Calculated properties

At the r2SCAN+U level, Li2CrCl3F (C2/m, no. 12) (remark: the magnetic order is undecided) shows a magnetic moment per atom of 0.57 μB per atom. According to GGA-PBE, KVTe2 (R-3m, no. 166) has a magnetic moment per atom of 0.50 μB per atom. At the r2SCAN+U level, MgMn(CO3)2 (R-3, no. 148) shows a magnetic moment per atom of 0.00 μB per atom. According to r2SCAN+rVV10, Cu3BeI5 (P1) has a magnetic moment per atom of 0.00 μB per atom. At the r2SCAN+rVV10 level, Cs7Rb2Te10 (P2/m) shows a magnetic moment per atom of 0.00 μB per atom. At the r²SCAN level, potassium hexafluororhodate(IV) (P-3m1, no. 164) shows a magnetic moment per atom of 0.00 μB per atom. According to r²SCAN, MnZrSe3 (Fddd, no. 70) has a magnetic moment per atom of 0.00 μB per atom. According to r2SCAN+U, Li2MnSiO4 (P1) has a magnetic moment per atom of 0.00 μB per atom.